DFT results

Compound  Symmetry  Case  Functional  ⟨dNN⟩ [Å]  Distance from nickel to the closest atom in its first coordination shell [Å]  Longest Ni bond length in the first coordination shell [Å]
Pt5NiGe2Si2  Cm  ε_biax = -3% in the (001) plane, all other strains zero  DFT (LDA)  2.385  2.332  2.674